DFT results

HSE06+D3 predicts that NbSe₂Cl₂ (space group P1̄) has a formation energy of -1.08 eV per atom.
r²SCAN+rVV10 predicts that HgAsO₃ (space group P3̄1m) has a formation energy of -1.09 eV per atom.
r²SCAN+rVV10 predicts that antiperovskite La3InN (space group Pm-3m) has a formation energy of -1.06 eV per atom.
r2SCAN predicts that InGaS₃ (space group Cc) has a formation energy of -0.80 eV per atom.